Computed values

Task: estimate the r2SCAN+rVV10 result for Fm-3m TaC(100) on R-3m B6P(10-11).
Answer: shortest nearest-neighbour distance across the interface 1.69 Å and interface dipole -2.02 eV

Q: What does r2SCAN+rVV10 give for P63/m Nb3Se4(10-10) on P41212 SiO2(100)?
A: The shortest nearest-neighbour distance across the interface is 1.95 Å.